Calculated properties

Calculations on AuCu3-type LaPb3 (+2% equibiaxial strain in (001)) with PET-OMAD-S (machine-learned potential) yield a total energy per atom referenced to zero strain of 0.704 meV per atom and a mean in-plane stress σ_∥ (positive = tensile) of 0.170 GPa.
Calculations on a nanosheet of WMoSe4 (uniaxial ΔL/L_0 = -0.75% along the in-plane direction orthogonal to a shortest lattice vector) with HSE06@PBE yield a calculated band gap E_g of 2.06 eV.
Calculations on ScAlNb2O8 in C222 (+3.6% biaxial strain in the (010) plane, other dimensions held) with GLLB-SC yield a calculated lowest direct band-gap energy E_dir of 4.081 eV.
Calculations on Ga7AlP8 in P3m1, No. 156 (-3% equibiaxial strain in (0001)) with DFT (PBEsol) yield an out-of-plane strain normal to (0001) of 1.285 %.
With DFT (r2SCAN), we obtain for AgAl in R-3m, No. 166 a calculated density of 6.817 g/cm³, an average distance from each atom to its closest neighbor of 2.791 angstrom, a cell parameter a of 2.920 angstrom, a cell length c of 13.34 angstrom and an Ag-site bond length averaged over the 6 nearest neighbours of 2.791 angstrom.
With PET-MAD-S 1.6 (machine-learned potential), we obtain for In5GaP5Sb in P3m1, No. 156 (in the unit cell of In5GaAs5Sb) a Voigt–Reuss–Hill shear modulus of 28.63 GPa, a modulus of elasticity (Hill average) of 70.04 GPa, an elastic stiffness coefficient c11 of 79.67 GPa, an elastic stiffness coefficient c12 of 24.59 GPa, an elastic stiffness coefficient c13 of 18.03 GPa and an elastic stiffness coefficient c33 of 99.96 GPa.
Calculations on AsGaAlP3 in P3m1, No. 156 (in the unit cell of InGaAlP3) with DFT (PBEsol) yield a density of states N(E) averaged over approximately E_F ± 0.2 eV of 0.266 states/eV per atom.
With DFT (LDA), we obtain for quartz-type boron phosphate (remark: without LO-TO splitting) an ω_max(Γ) of 1276 1/cm.
Calculations on BiSb3Te6 in Cm, No. 8 (+1.2% equibiaxial strain in (100)) with PBE+D3(BJ) yield a cell parameter a of 19.86 angstrom, a length of lattice vector b of 4.352 angstrom, a cell length c of 7.546 angstrom, a calculated density of 6.876 g/cm³, an average distance from each atom to its closest neighbor of 3.047 angstrom and a shortest Bi–X distance (X in the first shell) of 3.080 angstrom.
With PET-OMAD-S (machine-learned potential), we obtain for Sn3SeTe2 in P-3m1 a volume of 29.3 A^3/atom.
Calculations on CdHgSTe in P4/mmm (on the lattice of PbHgSTe) with DFT (PBEsol) yield an average distance from each atom to its closest neighbor of 2.916 angstrom and a Cd-site bond length averaged over the 6 nearest neighbours of 2.999 angstrom.
Calculations on GaIn3As2Sb2 in P3m1 with SevenNet-0 (machine-learned potential) yield a volume of 31.4 A^3/atom.
Calculations on Sn2Ge3Te5 in C2/m, No. 12 with HSE06@PBE yield a calculated lowest direct band-gap energy E_dir of 0.426 eV.
In experiments on PtS (P42/mmc), a = 3.469, c = 6.109 Å (tetragonal, B17) and the density is 10.04 g/cm³ (cooperite, tetragonal). Calculations on cooperite (platinum(II) sulfide) with DFT (r2SCAN) yield a cell parameter a of 3.496 angstrom, a cell length c of 6.111 angstrom, a calculated density of 10.10 g/cm³, an average distance from each atom to its closest neighbor of 2.322 angstrom, a shortest Pt–X distance (X in the first shell) of 2.322 angstrom and a longest Pt–neighbour distance in the first coordination sphere of 2.322 angstrom.
With DFT (PBEsol), we obtain for ZrTa in Cmmm, No. 65 a density of states N(E) averaged over approximately E_F ± 0.2 eV of 1.651 states/eV per atom, a Fermi-surface average of v_F of 4.249 10⁵ m/s, a Voigt–Reuss–Hill shear modulus of 33.47 GPa, a modulus of elasticity (Hill average) of 93.10 GPa, an isotropic Poisson ratio (VRH) of 0.391 and a v_L (polycrystal) of 4.006 km s⁻¹.
Experimentally, Mn0.50Zn0.50 (alloy, β1, CsCl type, Pm-3m) has an ordered moment of 3.4 μB (for Mn, canted, total Mn moment, neutron diffraction). With DFT (PBE), we obtain for MnZn in Pm-3m, No. 221 (remark: not the ground state) a largest local magnetic moment (spin contribution) of 2.995 μB.
With PET-MAD-S 1.6 (machine-learned potential), we obtain for CuGa5Se8 in P-42m (-1.2% uniaxial strain along [110]) a total energy per atom referenced to zero strain of 0.969 meV per atom and a stress along the uniaxial loading direction (positive for tension) of -1.053 GPa.
With SevenNet-l3i5 (machine-learned potential), we obtain for AgCuAl in R3m a formation energy per atom of -0.05 eV atom⁻¹.
With SevenNet-l3i5 (machine-learned potential), we obtain for Sn2GeSiO8 in P1, No. 1 a volume of 10.7 A^3/atom.
Calculations on CoNiSi4 in R-3m, No. 166 with DFT (PBEsol) yield a volume of 12.6 A^3/atom.
With DFT (r2SCAN), we obtain for InGaSe2Te in Cm, No. 8 (remark: doubtful: it includes the strain energy of another functional's geometry) a formation energy per atom of -0.45 eV atom⁻¹.
With SevenNet-l3i5 (machine-learned potential), we obtain for Hf8C5 in R-3m (remark: without LO-TO splitting) an ω_max(Γ) of 642 1/cm.
With r2SCAN+rVV10, we obtain for LaPbAlNbO6 in P4/nmm a formation energy per atom of -2.89 eV atom⁻¹.
With DFT (r2SCAN), we obtain for VW2Si6 in C2/m, No. 12 a calculated density of 8.247 g/cm³, an average distance from each atom to its closest neighbor of 2.566 angstrom, a cell parameter a of 8.412 angstrom, a length of lattice vector b of 3.185 angstrom, a cell length c of 9.530 angstrom and a conventional unit cell angle β of 112.2 °.